DFT results

crystal & symmetry & case & method & donor level below the CBM [eV] & energy of the defect's acceptor level (E$_{VBM}$ = 0) [eV] & deepest defect energy level (above the VBM or below the CBM, whichever is closer) [eV] \\
\hline
Ca4BiI5 & C2/m & interstitial H & r2SCAN+rVV10, against HSE06's band edges & 1.31 & 0.65 & 0.65 \\